Within r2SCAN+rVV10, the reaction As-As + HCl → As-Cl + H-As of one molecule with one As-As bond in As2Se3 in non-crystalline form (at one 2.52 Å bond picked as typical, with the attacked As bonded to 2 Se and 1 As, and the leaving As to 2 Se and 1 As at angles of 93° and 106° to the bond, in the product) (remark: a learned potential made the glass) is found to have a r(As_attacked···As_leaving) of 3.82 Å, a separation between the As under attack and the incoming molecule's Cl of 2.34 Å, a distance between the attacking molecule's chlorine and the transferring hydrogen of 2.85 Å and a distance d(As–H) between the leaving and transferred atoms of 1.52 Å.